First-principles data

Compound  Space group  System  Method  Remark  Result  measured
monoclinic LiAg₃Cl₄  C2/m  +3% biaxial strain in the (001) plane, other dimensions held  HSE06@PBE  -  computed band gap Eg 2.88 eV  -
tetragonal BiOBr  -  +0.8% biaxial strain in the (001) plane  PBE+D3(BJ)  -  low-frequency dielectric constant 47.2  -
rhombohedral ZrSiGe₂  R3m  -  PET-OMat-S (machine-learned potential)  without LO-TO splitting  top zone-centre optical mode 323 cm-1  -
rhombohedral ScAlO₃  R32  +1% uniaxial strain along [0001]  vdW-DF  doubtful  orientationally averaged effective hole mass (harmonic average) 1.808 m₀  -
tetragonal TaNb₂C₃  I4/mmm  -  PET-OMAD-S (machine-learned potential)  -  B0 287 GPa  -
VReSe₄  -  2D form, on the lattice of VReS4  r2SCAN  -  orientationally averaged effective hole mass (harmonic average) 1.128 m₀  -
tetragonal CaMgTa₂N₄  I-4m2  -2.25% biaxial strain in the (001) plane  PBE  -  N(E) within ~0.2 eV of EF 0.251 states/eV per atom; elastic strain energy 21.85 meV/atom; mean biaxial stress (tension positive) -14.42 GPa  -
rhombohedral ZrVWC₂  R3m  -1.2% biaxial strain in the (0001) plane  PBEsol  -  computed band gap Eg 0.00 eV  -
Cu2InGaO4  P-3m1  -2.4% uniaxial strain along [1-100]  MACE-MPA-0 (machine-learned potential)  -  elastic strain energy 2.966 meV/atom; applied uniaxial stress (σ > 0 for tension) -2.989 GPa  -
tetragonal Mn₃AgN  P-4m2  -1.5% biaxial strain in the (001) plane  r2SCAN  -  N(E) within ~0.4 eV of EF 0.487 states/eV per atom; maximum spin magnetic moment on a single atom 3.606 μB  unstrained Mn3AgN (Pm-3m): ordered moment 3.1 μB (for Mn)
hexagonal WSTe  P-6m2  -  PBE+D3(BJ)  -  formation enthalpy -0.44 eV/atom  -
rock-salt KF  -  +3.6% biaxial strain in the (111) plane, other dimensions held  PBEsol+D3(BJ)  -  computed minimum direct band gap 5.995 eV  unstrained KF (Fm-3m): band gap 11.0 eV